First-principles data

Ni solute at the (10-13)[1-210] symmetrical tilt grain boundary in hcp Ru, solute on the Ru site 3.6 Å away from the interface plane, boundary area of 0.67 nm² per solute atom by DFT (r2SCAN) (remark: this method missed its lab check) -> E_seg relative to a substitutional site in bulk Ru (negative if bound) -0.02 eV
Ge at the coincidence boundary between Ru (0001) and 3C-SiC (111) terminated by Si, 1 solute per 0.76 nm², 4:3 surface unit cell match, twist angle 30°, SiC strain 1.4% and 1.4% by DFT (r2SCAN) (remark: not checked against measurements; an idealized interface, with no sites tried inside the SiC) -> solute binding energy at the most stable site relative to a substitutional site in bulk Ru, negative if bound -0.67 eV
interfacial In in the Ru(0001)/Ti-TiN(111) coincidence interface (Ti-terminated TiN), on the highest-compression Ru site, 1 solute per 1.01 nm², 16:13 surface-cell ratio, 13.9° in-plane rotation, TiN under 0.3% and 0.3% strain by DFT (r2SCAN) (remark: not checked against measurements; an idealized interface, with no sites tried inside the TiN) -> E_seg relative to a substitutional site in bulk Ru (negative if bound) -0.11 eV